Computed values

According to HSE06 with spin-orbit coupling, Pt2SeS3 (R-3m, #166) has a HSE06 direct–fundamental gap difference including SOC of 0.26 eV and a decrease in the HSE06 bandgap on including SOC of -0.03 eV.